DFT results

Ta3VN4O4 in Cm, -1.5% uniaxial strain along [010] / RPBE / energy relative to the unstrained cell: 2.344 meV/atom / uniaxial stress, positive in tension: -3.683 GPa